Calculated properties

| Crystal | Symmetry | System | Method | Remark | Result |
|---|---|---|---|---|---|
| Si (silicon) | - | Al(Si)–N(Si) complex, charge -1, spin 1/2, about Cs symmetry, nucleus: Si with 4 Si at 2.35 to 2.36 Å, 3.75 Å from the atom with the most spin, mean of 2 alike | DD-PBE0 on HSE06 geometries | - | spin-up minus spin-down electron count in the atom's Voronoi cell 0.036 electrons |
| quartz (silica) | P3₂21, No. 154 | Mg(Si)–N(O) complex, charge +2, spin 1/2, about C1 symmetry, nucleus: Si with 4 O at 1.60 to 1.69 Å, 2.65 Å from the atom with the most spin | DFT-HSE06 | - | spin-up minus spin-down electron count in the atom's Voronoi cell 0.023 electrons; integrated s spin density inside the atomic PAW sphere 0.009 electrons; p-orbital spin population in the atom's PAW sphere 0.015 electrons; atomic d spin population ρd (PAW sphere) 0.004 electrons |
| m-hafnium oxide | - | N(O)–Fᵢ complex, charge -1, spin 1/2, on the O site with 3 Hf at a mean 2.08 Å, about C1 symmetry, nucleus: Hf with 7 O at 2.05 to 2.31 Å and 1 F at 2.20 Å, 4.19 Å from the atom with the most spin | r2SCAN on HSE06 geometries | this charge is never the stable one | spin-up minus spin-down electron count in the atom's Voronoi cell 0.005 electrons |
| 4H-silicon carbide | P6₃mc, No. 186 | W(Si) center, 4H polytype, charge 0, spin 1, on the quasi-cubic site of Si, about C3v symmetry, nucleus: Si with 4 C at 1.87 to 1.91 Å, 3.03 Å from the atom with the most spin, mean of 3 alike | PBEsol on HSE06 geometries | - | spin-up minus spin-down electron count in the atom's Voronoi cell 0.027 electrons |
| beta-silicon nitride | - | Ti(Si)–Va(N) complex, charge -3, spin 1, on the N site with 3 Si at a mean 1.74 Å, about Cs symmetry, nucleus: Ti with 3 N at 2.02 to 2.11 Å and 2 Si at 2.48 Å, part of the defect and with the most spin | DD-PBE0 on HSE06 geometries | the ground state is unsure | spin-up minus spin-down electron count in the atom's Voronoi cell 1.295 electrons |
| hexagonal La2O3 | P-3m1 | interstitial H, charge 0, spin 1/2, about D3d symmetry, nucleus: La with 7 O at 2.37 to 2.74 Å and 1 H at 2.74 Å, 2.74 Å from the atom with the most spin, mean of 6 alike | DD-PBE0 on HSE06 geometries | this charge is never the stable one | spin-up minus spin-down electron count in the atom's Voronoi cell -0.003 electrons |
| rutile tin dioxide | P4₂/mnm, No. 136 | Al(Sn) center, charge +1, spin 1, about C1 symmetry, nucleus: Sn with 6 O at 2.02 to 2.24 Å, 2.24 Å from the atom with the most spin | PBEsol on HSE06 geometries | not a gapped ground state in this method | spin-up minus spin-down electron count in the atom's Voronoi cell -0.005 electrons |
| InP (indium phosphide) | - | Va(P) center, charge 0, spin 1/2, about D2d symmetry, nucleus: P with 4 In at 2.56 Å, 6.54 Å from the atom with the most spin, mean of 8 alike | PBEsol on HSE06 geometries | this charge is never the stable one; a mean over unlike nuclei or directions | spin-up minus spin-down electron count in the atom's Voronoi cell 0.008 electrons |